[HSE06 with PBEsol spin-orbit shift] WSe2 (dopant: Ta, doping density: 10^19.4/cm³, growth: 1100 °C at anion share 0.6): acceptor level measured from the valence-band edge = 0.151 eV
[DFT (r2SCAN)] hexagonal Si3Ti2Zr3 in P6_3/mcm: crystallographic density D_x = 5.38 g cm⁻³, ΔE vs. competing phases = -3 meV atom⁻¹, E_coh per atom = 5.95 eV atom⁻¹
[DFT (r2SCAN)] tetragonal OTeTh in P4/nmm: crystallographic density D_x = 8.52 g cm⁻³, ΔE vs. competing phases = -92 meV atom⁻¹, E_coh per atom = 6.58 eV atom⁻¹; vs experiment: density = 9.72 g/cm³ (PbFCl type, X-ray density, X-ray diffraction)
[DFT (r2SCAN)] MgZrSb2O8 in P2: magnetic moment per atom = 0.00 μB/atom